Simulation summary

Task: estimate the r2SCAN+rVV10 shifted to the HSE06 gap result for CH5BN2S [Pnma].
Answer: refractive index at 589 nm (along a) 1.98, refractive index at 589 nm (along b) 1.63 and refractive index at 589 nm (along c) 1.92

Q: What does r2SCAN+rVV10 shifted to the HSE06 gap give for monoclinic NaOH·4H2O [C2]?
A: The refractive index at 589 nm (at 21° from c) is 1.42, the refractive index at 589 nm (at 47° from a) is 1.43 and the refractive index at 589 nm (along b) is 1.44.

Q: What does r2SCAN+rVV10 shifted to the HSE06 gap give for orthorhombic Bi2SeS2 [Immm]?
A: The refractive index at 589 nm (along a) is 5.61, the refractive index at 589 nm (along b) is 4.20 and the refractive index at 589 nm (along c) is 4.79.

Q: What does r2SCAN+rVV10 shifted to the HSE06 gap give for rhombohedral ZrHSI [R3m]?
A: The refractive index at 589 nm (across c) is 3.12 and the refractive index at 589 nm (along c) is 2.90.

Measurements on Zn2SiO4 (willemite, R-3) find a refractive index of 1.694 (at 589 nm, in the basal plane) and a refractive index of 1.719 (single crystal, at 589 nm, along c).
Task: estimate the r2SCAN shifted to the HSE06 gap result for tetragonal Zn2SiO4 [I-42m].
Answer: refractive index at 589 nm (across c) 1.71 and refractive index at 589 nm (along c) 1.69

Task: estimate the r2SCAN shifted to the HSE06 gap result for orthorhombic Nb3O2Cl5 [Pnnm].
Answer: refractive index at 589 nm (along a) 2.73, refractive index at 589 nm (along b) 2.48 and refractive index at 589 nm (along c) 2.80

Task: estimate the r2SCAN+rVV10 shifted to the HSE06 gap result for BaPtBr4 [I-4m2].
Answer: refractive index at 589 nm (across c) 2.04 and refractive index at 589 nm (along c) 1.77

Q: What does r2SCAN+rVV10 shifted to the HSE06 gap give for monoclinic thallium samarium bismuth sulfide Tl3SmBi2S6 [C2/m]?
A: The refractive index at 589 nm (along b) is 3.79, the refractive index at 589 nm (at 50° from a) is 3.80 and the refractive index at 589 nm (at 32° from c) is 3.83.

Task: estimate the r2SCAN+U shifted to the HSE06 gap result for triclinic bismuth manganese gallium oxide Bi2MnGaO6 [P1].
Answer: refractive index at 589 nm (at 55° from c) 2.36, refractive index at 589 nm (at 17° from b) 2.47 and refractive index at 589 nm (at 12° from a) 2.51

Q: What does r2SCAN shifted to the HSE06 gap give for orthorhombic InAm2SbO7 [Imma]?
A: The refractive index at 589 nm (along a) is 2.32, the refractive index at 589 nm (along b) is 2.25 and the refractive index at 589 nm (along c) is 2.27.

Q: What does r2SCAN shifted to the HSE06 gap give for rhombohedral cesium rhenium fluoride CsReF6 [R-3]?
A: The refractive index at 589 nm (across c) is 1.27 and the refractive index at 589 nm (along c) is 1.35.

Task: estimate the r2SCAN+rVV10 shifted to the HSE06 gap result for orthorhombic rhodium fluoride RhF4 [Cmmm].
Answer: refractive index at 589 nm (along a) 1.85, refractive index at 589 nm (along b) 2.34 and refractive index at 589 nm (along c) 2.08

Q: What does r2SCAN+rVV10 shifted to the HSE06 gap give for orthorhombic Au4ICl3 [Cmm2]?
A: The refractive index at 589 nm (along a) is 2.60, the refractive index at 589 nm (along b) is 2.55 and the refractive index at 589 nm (along c) is 2.41.

Q: What does r2SCAN+rVV10 shifted to the HSE06 gap give for C2H8N10O4 [P21/c]?
A: The refractive index at 589 nm (along b) is 1.67, the refractive index at 589 nm (at 21° from a) is 1.84 and the refractive index at 589 nm (at 15° from c) is 1.95.

Q: What does r2SCAN+U+rVV10 shifted to the HSE06 gap give for tetragonal potassium copper manganese bromide K2CuMnBr6 [I4/m]?
A: The refractive index at 589 nm (across c) is 2.13 and the refractive index at 589 nm (along c) is 1.78.

Q: What does r2SCAN+rVV10 shifted to the HSE06 gap give for orthorhombic Y4SeS5 [Immm]?
A: The refractive index at 589 nm (along a) is 2.60, the refractive index at 589 nm (along b) is 2.72 and the refractive index at 589 nm (along c) is 2.59.

Task: estimate the r2SCAN shifted to the HSE06 gap result for Li2ThGeSe4 [P2/m].
Answer: refractive index at 589 nm (nearly perpendicular to the bc plane) 3.00, refractive index at 589 nm (along b) 3.34 and refractive index at 589 nm (at 6° from c) 3.38

Q: What does r2SCAN+U shifted to the HSE06 gap give for tetragonal calcium indium chromium oxide CaInCr2O8 [I-4m2]?
A: The refractive index at 589 nm (across c) is 3.26 and the refractive index at 589 nm (along c) is 4.33.

Q: What does r2SCAN+rVV10 shifted to the HSE06 gap give for monoclinic K2CeI2Cl4 [C2/m]?
A: The refractive index at 589 nm (along b) is 1.94, the refractive index at 589 nm (at 15° from c) is 1.96 and the refractive index at 589 nm (at 50° from a) is 2.27.

Q: What does r2SCAN+rVV10 shifted to the HSE06 gap give for CsKHfSe3 [C2/c]?
A: The refractive index at 589 nm (nearly perpendicular to the bc plane) is 2.17, the refractive index at 589 nm (along b) is 2.36 and the refractive index at 589 nm (at 8° from c) is 2.48.

Q: What does r2SCAN+rVV10 shifted to the HSE06 gap give for monoclinic K2ZrCl4F2 [C2/m]?
A: The refractive index at 589 nm (nearly perpendicular to the bc plane) is 1.63, the refractive index at 589 nm (at 8° from c) is 1.74 and the refractive index at 589 nm (along b) is 1.74.

Q: What does r2SCAN+rVV10 shifted to the HSE06 gap give for monoclinic barium scandium neptunium sulfide Ba2ScNpS6 [P2_1/c]?
A: The refractive index at 589 nm (at 15° from c) is 2.96, the refractive index at 589 nm (at 50° from a) is 3.15 and the refractive index at 589 nm (along b) is 3.23.

Q: What does r2SCAN+rVV10 shifted to the HSE06 gap give for monoclinic rubidium manganese titanium selenide RbMnTiSe3 [P2_1/m]?
A: The refractive index at 589 nm (nearly perpendicular to the ab plane) is 2.53, the refractive index at 589 nm (along b) is 3.32 and the refractive index at 589 nm (at 7° from a) is 3.70.

Q: What does r2SCAN+rVV10 shifted to the HSE06 gap give for K3In2I5 [C2/m]?
A: The refractive index at 589 nm (at 54° from c) is 2.13, the refractive index at 589 nm (at 25° from a) is 2.21 and the refractive index at 589 nm (along b) is 2.21.

Q: What does r2SCAN+rVV10 shifted to the HSE06 gap give for triclinic C16H14O7 [P-1]?
A: The refractive index at 589 nm (at 11° from a) is 1.55, the refractive index at 589 nm (at 30° from b) is 1.89 and the refractive index at 589 nm (at 47° from c) is 2.57.

Q: What does r2SCAN+U shifted to the HSE06 gap give for trigonal sodium manganese molybdenum fluoride NaMnMoF6 [P-31c]?
A: The refractive index at 589 nm (across c) is 1.54 and the refractive index at 589 nm (along c) is 1.50.

Q: What does r2SCAN+rVV10 shifted to the HSE06 gap give for tetragonal calcium indium selenide CaIn2Se4 [I422]?
A: The refractive index at 589 nm (across c) is 2.78 and the refractive index at 589 nm (along c) is 3.11.

Task: estimate the r2SCAN+U shifted to the HSE06 gap result for monoclinic CaNiAs2O7 [P2_1/c].
Answer: refractive index at 589 nm (at 46° from c) 1.77, refractive index at 589 nm (along b) 1.80 and refractive index at 589 nm (at 26° from a) 1.80

Q: What does r2SCAN+rVV10 shifted to the HSE06 gap give for orthorhombic C4H6N2OS [P2_12_12_1]?
A: The refractive index at 589 nm (along a) is 1.74, the refractive index at 589 nm (along b) is 1.79 and the refractive index at 589 nm (along c) is 1.77.

Task: estimate the r2SCAN shifted to the HSE06 gap result for monoclinic strontium osmium oxide SrOsO5 [Cc].
Answer: refractive index at 589 nm (along c) 2.32, refractive index at 589 nm (along b) 2.57 and refractive index at 589 nm (perpendicular to the bc plane) 2.64

Task: estimate the r2SCAN+rVV10 shifted to the HSE06 gap result for monoclinic rubidium silver uranium selenide Rb2Ag2USe4 [C2/m].
Answer: refractive index at 589 nm (nearly perpendicular to the ab plane) 2.36, refractive index at 589 nm (at 7° from a) 2.64 and refractive index at 589 nm (along b) 2.65

Task: estimate the r2SCAN+rVV10 shifted to the HSE06 gap result for tetragonal calcium aluminum telluride CaAl2Te4 [P4/nbm].
Answer: refractive index at 589 nm (across c) 2.89 and refractive index at 589 nm (along c) 3.17